Task: estimate the r2SCAN meta-GGA result for the (011) surface plane of La4Ga6O15 in Ima2.
Answer: surface energy γ 1.21 J m⁻²

Q: What does HSE06 hybrid DFT give for LiY7Cu16O32 in P2 (remark: the magnetic order is undecided)?
A: The magnetic moment per atom is 0.00 μB/atom.

Measurements on Mg2GeO4 (spinel, Fd-3m) find an optical gap of 5.1 eV (film, spectroscopic ellipsometry).
Q: What does HSE06 hybrid DFT give for Mg2GeO4 in P4122?
A: The calculated E_gap is 5.70 eV.

Q: What does r2SCAN+rVV10 give for the (211) surface plane of LiGaS2 in I-42d?
A: The surface energy γ is 0.81 J m⁻².